formula & symmetry & case & method & remark & result \\
\hline
CoCu2Al & P4mm & - & r2SCAN & - & density of states within about 0.4 eV of the Fermi energy 0.520 states/eV per atom; electron spin polarization in an energy window around EF -30.02 %; maximum site-projected spin moment 0.945 μ_B \\
MgZn4S4O & Imm2 & - & LDA & doubtful: it includes the strain energy of another functional's geometry & E_f -1.20 eV per atom \\
Al3BiGaSb3 & Pmm2 & Sn substituting for Al (Sn_Al) (next to 1 Bi and 3 Sb), substitution level 1/12 & PET-MAD-S 1.6 (machine-learned potential) & - & energy of substitution 0.55 eV \\
In2N5Sc2Y & Imm2 & (010) face, d_slab = 6.9 Å & r2SCAN+rVV10 & - & ionization energy 4.05 eV \\
GaIn5Se6 & Cm & - & HSE06@PBE & - & calculated min. direct gap 0.904 eV \\
Hf2OS3 & P21 & (001) face, d_slab = 13.1 Å & PBE & - & ionization energy 5.37 eV \\
Sn2PbCdSeTe3 & Pmmm & - & optB88-vdW & doubtful: it includes the strain energy of another functional's geometry & formation energy referenced to the Pmmm phases of Pb3CdSeTe3 and Sn3CdSeTe3 -2.318 meV/atom \\
CuIn2S4 & Fd-3m & - & LDA & - & mean atomic volume 19.9 A^3/atom \\
S4Se3TeW4 & Pm & - & GFN1-xTB (tight binding) & doubtful: it relaxed to a cell whose proportions differ from the given one's by over 8% & G_Hill 45.14 GPa; Young's modulus E in the Hill approximation 110.4 GPa; isotropic Poisson ratio (VRH) 0.222 \\
AsGeSe & - & neutral missing Ge atom (v_Ge) (site 2 of 2) in a sheet, pure-element reservoirs, 24-atom supercell & PBEsol & doubtful: it includes the strain energy of another functional's geometry & defect formation energy 2.30 eV \\
AsINi2 & P-6m2 & (11-20) face, d_slab = 7.5 Å & LDA & - & electron work function 4.42 eV \\
ordered Cd0.25Zn0.75O & P3m1 & (11-20) face, d_slab = 8.4 Å & RPBE+D3 & - & CBM depth below vacuum 4.70 eV \\
Mo2NbS8W & Pmm2 & neutral W-on-Mo antisite defect (W_Mo) (site 2 of 2), 24-site supercell & rSCAN & - & density of states within about 0.4 eV of the Fermi energy 0.282 states/eV per atom \\
SiO2 & P21 & neutral Si vacancy (site 1 of 2), 36-atom cell & PBEsol & - & average outward displacement of the defect's nearest neighbors -0.223 Å; max. displacement of host atoms 0.901 Å \\
Hf3ZrSeS7 & - & sheet & rev-vdW-DF2 & - & harmonic average of the effective mass of holes over crystal directions 0.244 m_e; mixing energy relative to isostructural Hf3ZrS8 and Hf3ZrSe8 sheets 1.219 meV/atom \\
ordered Ta0.5Nb0.5Sb & Imm2 & (010) face, d_slab = 5.6 Å & PBE & doubtful: it includes the strain energy of another functional's geometry & surface formation energy 1.57 J/m2 \\